Simulation summary

- (001)-oriented Pt3Ge2Si2 surface [C2/m], t_film = 10.0 Å: r2SCAN meta-GGA surface energy 1.23 J/m2
- Ba3Mg2 [P4/mmm], (101) surface, 16.8 Å film: HSE03 (remark: doubtful: it includes the strain energy of another functional's geometry) surface energy 0.45 J/m2
- (001)-oriented EuSnF7 surface [P21], t_film = 8.1 Å: r2SCAN meta-GGA surface energy 0.62 J/m2
- Cr2O3 [Immm], (010) surface, 7.7 Å film: MACE-MPA-0 (machine-learned potential) (remark: not the ground state) surface energy 1.31 J/m2
- (101)-oriented BaSr2Fe2O6 surface [I4/mmm], t_film = 7.6 Å: GGA-PBEsol (remark: not the ground state) surface energy 0.72 J/m2
- Ta3Mo2 [I4/mmm], (110) surface, 9.1 Å film: GGA-PBEsol surface energy 2.85 J/m2
- BaLa2Co [R-3m], (11-20) surface, 8.1 Å film: PET-OMat-S (machine-learned potential) surface energy 0.54 J/m2
- (010)-oriented In3Al2P5 surface [Cm], t_film = 6.1 Å: HSE06 hybrid DFT surface energy 0.83 J/m2